Computed values

Calculations on the reaction HfI4 → HfI3* + I* at a full inhibitor layer of ethanol (bound by EtOH → C2H5O* + ½ H2; 5.7 per nm²) on clean (0001) surface of ruthenium (1.57 nm² cell, gas at 10 Pa) with transition-state theory on r2SCAN+rVV10 (remark: not checked against measurements; from a constrained structure, not a true saddle; includes a rearrangement of the surface; other bonds change too; the inhibitors move aside, over an unknown barrier; the top may be a constrained point on the way into the layer; with estimated vibrations) yield an Arrhenius E_a of the reaction from the adsorbed state at 250 °C of 1.08 eV, a log10 of the prefactor of the reaction from the adsorbed state in s⁻¹ at 250 °C of 13.4, a lg(k/s⁻¹) for the reaction starting from the adsorbed state, 250 °C of 2.9 and a log10 γ (γ = reaction probability per collision) at 250 °C of -10.4.
Calculations on the tetragonal (P42/nmc) phase of HfO2 doped with Nd on 6.25% of cation sites, with 1.56% of the O sites vacant for charge compensation (stress-free, one quasi-random Hf30Nd2O63 cell) with r2SCAN+rVV10 (remark: the tetragonal cell is distorted, and is tetragonal only on average) yield an effective number of nearest neighbors of Nd of 7.7, an average bond length of Nd of 2.402 Å, an effective number of nearest neighbors of Hf of 6.7, an average bond length of Hf of 2.135 Å, an effective number of nearest neighbors of O of 3.4 and an average bond length of O of 2.145 Å.
With ωB97X-D3(BJ), we obtain for gaseous SnMe3(iPr)⁺ (doublet, cation of: isopropyltrimethyltin) a stockholder (Hirshfeld) charge on Sn of 0.65 e, a charge per CH3 ligand (Hirshfeld) of -0.01 e, a net charge on the isopropyl ligand from Hirshfeld population analysis of 0.38 e, a Hirshfeld atomic spin population of tin of 0.17, a Hirshfeld N_α − N_β for each methyl ligand of 0.03 and a Hirshfeld spin population on the isopropyl ligand of 0.74.
Calculations on the reaction Ru(tmm)(CO)3 → C7H5O3Ru* + H* (by C-H scission; Ru(tmm)(CO)3 = tricarbonyl(trimethylenemethane)ruthenium) on model native oxide of W: a-WO3, 4.1 OH nm⁻² (1.46 nm² cell) with HSE06-D3(BJ)//r2SCAN+rVV10 (remark: not checked against measurements; one patch of a glass that a learned potential made) yield a ΔE_rxn (separated reactants → adsorbed products) of 0.74 eV.